First-principles data

## cubic perovskite SrZrO3
DFT-PBE results
ΔEf: -3.26 eV per atom
expt.: SrZrO3 (Pnma): formation enthalpy = -1778.2 kJ/mol, or -3.686 eV/atom (298 K)

## NbMo [Cmmm]
DFT-PBEsol results
ΔEf: -0.09 eV per atom

## FeCo2Pt2 [I4/mmm]
DFT-PBE results
ΔEf: -0.05 eV per atom

## MgGe2HfO5 [P3m1]
r²SCAN+rVV10 results
ΔEf: -2.08 eV per atom

## GeSnO2 [P4mm]
DFT (LDA) results
ΔEf: -1.31 eV per atom

## HfMo2N3 [C2/m], C2/m order with 50% unlike pairs
PET-MAD-S 1.6 (machine-learned potential) results
ΔEf: -0.91 eV per atom

## ordered Ga0.5Al0.5N [Cm], Cm order with 56% unlike pairs
PBE+D2 results
remark: doubtful: it includes the strain energy of another functional's geometry
ΔEf: -1.08 eV per atom

## CoNiCuAl3 [P3m1]
DFT-PBEsol results
ΔEf: -0.50 eV per atom